[r²SCAN+rVV10] Bi4O4TeS (Cmmm, #65): calculated band gap = 0.61 eV
[HSE12s] ScIrCoIn (I-4m2, #119): calculated band gap = 0.00 eV